Computed values

DFT-r2SCAN run on Σ17 (410)[001] symmetric tilt grain boundary in fcc Cu, pulled along its normal at 0 K with the lateral lattice held, 54-site bicrystal 3.6 Å across at its narrowest with boundaries 12 Å apart, 450 eV cutoff, strain counted from the clean bicrystal's length (remark: not fully relaxed) finished: maximum void radius (center to nearest nucleus) at 15% strain = 2.8 Å, max. lateral slip, neighbouring atoms, 15% strain = 1.1 Å